Q: What does r2SCAN+rVV10 give for SnPo (R-3m)?
A: The theoretical density is 7.78 g cm⁻³, the decomposition energy ΔE_d (compound minus competing phases) is -49 meV per atom, the cohesive energy is 3.11 eV/atom and the electronic density of states at the Fermi level N(E_F) is 0.05 per eV per atom.

In experiments on InGaO3 (β-Ga2O3 type, C2/m), the band gap is 3.3 eV (approximate).
Q: What does HSE give for hexagonal InGaO3 (P63/mmc)?
A: The theoretical electronic band gap is 3.28 eV.

Q: What does r²SCAN give for Mg2Cd3O (No. 166) (no spin)?
A: The formation energy is -0.82 eV/atom.

Q: What does r²SCAN give for MgTiB4 (No. 191)?
A: The ρ_ph(300 K) along the best-conducting direction (r2SCAN) is 6.25 uOhm cm, the r2SCAN electrical resistivity anisotropy ratio (max/min) is 1.15, the ρ_ph(77 K) from Ziman's formula with r2SCAN is 0.16 uOhm cm, the temperature coefficient of the phonon-limited resistivity at 300 K is 0.59 % per K, the Drude mean free time of electrons at 300 K from the r2SCAN functional is 35.6 fs and the r2SCAN plasma frequency is 4.48 eV.

Q: What does r2SCAN+rVV10 give for KScSe2 (No. 166)?
A: The formation energy is -1.89 eV/atom.

Task: estimate the r2SCAN+rVV10 result for Cs2SrI2Cl2 (No. 139).
Answer: volume per atom 43.1 Å3/atom

Task: estimate the r²SCAN result for CsScP2O7 (No. 160).
Answer: theoretical density 3.46 g cm⁻³, decomposition energy ΔE_d (compound minus competing phases) 56 meV per atom and cohesive energy 5.68 eV/atom

Task: estimate the r2SCAN+rVV10 result for cesium hexafluorohafnate (No. 164).
Answer: theoretical density 5.48 g cm⁻³, decomposition energy ΔE_d (compound minus competing phases) -40 meV per atom and cohesive energy 5.27 eV/atom

Q: What does r2SCAN+rVV10 give for NaAg5Se (No. 129)?
A: The largest principal value of the plasma frequency tensor is 5.08 eV and the difference between the maximum and minimum plasma frequencies is 3.43 eV.

Task: estimate the r²SCAN result for strontium thiocyanate (No. 15).
Answer: formation energy -0.52 eV/atom

Task: estimate the r²SCAN result for Zr3Pb (No. 221).
Answer: √⟨v_F²⟩ 3.70 10⁵ m/s

Q: What does r²SCAN give for Na4H(OH)3 (No. 8)?
A: The formation energy is -1.20 eV/atom.